First-principles data

| formula | symmetry | case | functional | mean atomic volume [Å³/atom] |
|---|---|---|---|---|
| Na2MnSnO4 | P2/m | no spin | PBEsol | 11 |